Simulation summary

Mg$_{2}$SnSe$_{3}$ (Immm), Ga$_{Sn}$ center, on 1 of 5 sublattice sites | DFT (LDA) (remark: doubtful: it includes the strain energy of another functional's geometry) | substitution energy 0.07 eV